[r²SCAN] WRb2O2F4 (space group C2/m): minimum optical phonon frequency ω_min at the Γ point (imaginary modes negative) = 57.82 1/cm, ⟨ε∞⟩ = 2.515, mean long-wavelength refractive index = 1.586
[r²SCAN] Cd2BeS3 (space group P3m1): minimum optical phonon frequency ω_min at the Γ point (imaginary modes negative) = 26.81 1/cm, ⟨ε∞⟩ = 5.358, mean long-wavelength refractive index = 2.315